DFT results

| crystal | symmetry | system | functional | remark | result | measured |
|---|---|---|---|---|---|---|
| Mg₄Bi₂N | I4/mmm, no. 139 | (100) facet, 10.9 Å thick film | LDA | doubtful: it includes the strain energy of another functional's geometry | surface energy 0.84 J/m² | - |
| YPtAg | Cmcm, no. 63 | (010) facet, 14.3 Å thick film | HSE06 | doubtful: it includes the strain energy of another functional's geometry | surface energy 1.53 J/m² | - |
| Ca₂Pd₃Sn₂ | R3m, no. 160 | substitutional sodium impurity at the calcium site (11-fold site), Na doping level: 25% | PBEsol | - | density of states within about 0.4 eV of the Fermi level 0.475 states/eV per atom | - |
| Mg₂MnSe₃ | Cm, no. 8 | neutral vacant selenium site (next to 2 Mg and 2 Mn), 30 atoms per supercell, pure elements as reference | r2SCAN | not the ground state | defect formation energy 4.45 eV | - |
| IrCo3Ni | R3m | (11-20) surface, 3.8 Å film | BEEF-vdW | - | net moment 1.25 μB per atom | - |
| SrHf3N4 | P63/mmc | As substituting for N (6-fold site), 1 in 24 | HSE06 | doubtful: it includes the strain energy of another functional's geometry | substitution energy 3.99 eV | - |
| Sc₃ZnAl₃Ge₂ | P31m, no. 157 | substitutional gallium impurity at the germanium site, site fraction 1/6 | PET-OMat-S (machine-learned potential) | - | substitution energy 0.22 eV | - |
| IrAsTe | Pmn2₁, no. 31 | neutral vacant iridium site, 24 atoms per supercell, pure elements as reference | HSE06 | doubtful: it includes the strain energy of another functional's geometry | defect formation energy 4.23 eV | - |
| In₂Al₃PAs₄ | R3m, no. 160 | neutral vacant aluminum site (next to 3 As and 1 P), 40 atoms/cell | AM05 | doubtful | net spin moment of the cell 1.066 μB | - |
| Pt2Ni3CuAl6 | Amm2 | neutral Al vacancy (next to 6 Al, 4 Ni and 4 Pt), 24-atom cell | r2SCAN | - | density of states within about 0.4 eV of the Fermi level 0.363 states/eV per atom | - |
| Ba₂Ag₄Bi₃Sb | C222, no. 21 | substitutional germanium impurity at the bismuth site (5-fold site), site fraction 1/9 | LDA | doubtful: it includes the strain energy of another functional's geometry | substitution energy 0.00 eV | - |
| Y5ZrN6 | C2/m | - | r2SCAN | - | shortest distance between two atoms 2.322 Å | - |
| Hf₄InSn | P4/mcc, no. 124 | (101) facet, 4.3 Å thick film | SevenNet-0 (machine-learned potential) | - | surface energy 1.25 J/m² | - |
| Ca₃SiO₅ | P6₃mc, no. 186 | neutral vacant calcium site, 36 atoms per supercell, pure elements as reference | MACE-MPA-0 (machine-learned potential) | - | defect formation energy 6.99 eV | - |
| Zn₄P₆N₁₂S | I4̄3m, no. 217 | substitutional arsenic impurity at the phosphorus site, site fraction 1/12 | r2SCAN | - | lattice constant a 8.209 Å; mean distance from the doped site to its 4 nearest neighbours 1.759 Å; change in volume per atom 1.208 % | - |
| CsNaTe | P4/nmm, no. 129 | (100) facet, 10.5 Å thick film | PBEsol | - | electron affinity 1.79 eV | - |
| Al | I4/mmm, no. 139 | substitutional lead, site fraction 1/36 | r2SCAN | - | substitution energy 1.84 eV | - |
| VNi₃Se₄ | P4̄3m, no. 215 | neutral vacant selenium site, 32 atoms/cell | r2SCAN | - | density of states within about 0.4 eV of the Fermi level 0.766 states/eV per atom | - |
| LaZn₃In | C2/m, no. 12 | substitutional gallium impurity at the zinc site (4-fold site), site fraction 1/18 | PBEsol | - | lattice constant a 6.163 Å; lattice constant b 10.75 Å; lattice constant c 6.156 Å; mean distance from the doped site to its 4 nearest neighbours 2.564 Å; change in volume per atom 0.060 % | - |
| NbW₂MoCo₈ | P3m1, no. 156 | neutral molybdenum-on-tungsten antisite defect (next to 12 Co, 1 Mo and 3 W), 36 atoms per supercell, pure elements as reference | PBEsol | - | defect formation energy 0.05 eV | - |
| L12 VPd₃ | - | substitutional nickel impurity at the palladium site, site fraction 1/24 | PBEsol | - | density of states within about 0.4 eV of the Fermi level 1.002 states/eV per atom; spin polarisation near the Fermi level 76.80 %; net spin moment of the cell 9.504 μB; largest spin moment on one atom 1.393 μB | - |
| HfTiNbSn | P4mm, no. 99 | (110) facet, 4.9 Å thick film | PBEsol | - | surface energy 1.68 J/m² | - |
| Fe3CoSn4 | Im-3m | - | OFR2 | not the ground state; doubtful: it includes the strain energy of another functional's geometry | energy of formation 0.31 eV per atom | - |
| Fe₃Al₂Si₃ | P1̄, no. 2 | substitutional germanium impurity at the silicon site (6-fold site), site fraction 1/12 | r2SCAN | - | substitution energy 0.63 eV | - |
| L12 ZrAl3 | Pm-3m | (111) surface, 9.4 Å film | HSE06 | - | work function 4.42 eV | ZrAl3 (phase not stated): work function 3.31 eV (1400 K, approximate) |
| Mo₆Ag | Fmmm, no. 69 | (010) facet, 6.6 Å thick film | BEEF-vdW | - | density of states within about 0.2 eV of the Fermi level 0.986 states/eV per atom | - |
| Ca₂In₈Ga | P4/mmm, no. 123 | neutral carbon interstitial defect, 33 atoms/cell | HSE06 | - | density of states within about 0.4 eV of the Fermi level 0.386 states/eV per atom | - |
| Tl₂SiSe₃ | P1̄, no. 2 | neutral vacant selenium site (site 2 of 3), 36 atoms/cell | PBEsol | - | calculated widest gap near the Fermi level 1.309 eV; calculated gap between filled and empty levels 1.309 eV | undoped Tl2SiSe3 (phase not stated): band gap 2.1 eV |
| TaPd₇ | C2/m, no. 12 | - | PBEsol | - | density of states within about 0.4 eV of the Fermi level 0.630 states/eV per atom | - |
| TiWN₂ | P3m1, no. 156 | - | HSE06 | - | density of states within about 0.2 eV of the Fermi level 0.447 states/eV per atom | - |
| ScZrRuIr | F4̄3m, no. 216 | substitutional tungsten impurity at the scandium site, site fraction 1/8 | r2SCAN | - | density of states within about 0.4 eV of the Fermi level 0.585 states/eV per atom | - |
| Ba3SiI2 | Fddd | (010) surface, 6.9 Å film | HSE06 | - | calculated band gap 0.92 eV | - |